Computed values

At the MEAM (force field) level, MnCoFe6 (Pmm2) shows a B0 of 175 GPa.

At the DFT-PBE level, a 2D sheet of In1 Sb1 Se1 Te2 shows an average nearest-neighbour interatomic distance of 2.927 Å, an out-of-plane distance between the outermost atoms of 7.051 Å, a cell parameter a of 4.216 Å and an average In-site bond length (3 nearest neighbors) of 2.742 Å.

At the DFT-PBEsol level, Al1 Ga2 O6 Sc1 (P4/mmm, tetragonal) shows a density of 4.481 g cm⁻³, an average nearest-neighbour interatomic distance of 1.990 Å, a cell parameter a of 3.816 Å, a c-axis lattice parameter of 7.820 Å and an average Ga-site bond length (12 nearest neighbors) of 2.734 Å.

According to AM05, 4H-zinc sulfide (-0.8% biaxial strain in the (0001) plane) has a calculated lowest direct band-gap energy E_dir of 2.514 eV. When unstrained ZnS (4H, P63mc) is measured, the band gap is 3.85 eV.